r2SCAN+D3(BJ) gives TaNbW2S8 [P1] (-1% biaxial strain in the (100) plane) a unit-cell edge length a of 3.218 Å, a b lattice parameter of 5.589 Å, a c lattice constant of 12.65 Å, a volumetric mass density of 6.770 g/cm^3, an average nearest-neighbor distance of 2.411 Å and a shortest Ta–neighbor distance in the first coordination shell of 2.432 Å.
DFT-PBEsol predicts that Na3Cu2 [P4/mmm, tetragonal] (P = 2 GPa) has a N(E) within ~0.2 eV of EF of 0.307 states/eV per atom.
DFT (LDA) predicts that a sheet of ZrCl (+0.8% biaxial strain in its plane) (remark: doubtful) has a N(E) within ~0.2 eV of EF of 0.232 states/eV per atom.
DFT-PBE predicts that trigonal Te (biaxially strained by +2% in the (0001) plane) has a lowest zone-centre optic mode frequency (negative when imaginary) of 80.89 1/cm.